Simulation summary

r2SCAN gives a neutral Ta vacancy in TaFeCo4 (F-43m) (24-atom cell) a density of states within about 0.4 eV of the Fermi level of 0.974 states/eV per atom, a spin polarisation near the Fermi level of -54.60 %, a net spin moment of the cell of 37.2 μB and a largest spin moment on one atom of 3.135 μB.